Calculated properties

Compound	Case	Theory	d(I_ads–Ru_surf), shortest [Å]
atomic I adsorbed on Ru(0001) precovered with 1.3 dmpd per nm²	1.59 nm² cell, dmpd: 2,4-dimethylpentadienyl	rev-vdW-DF2	2.75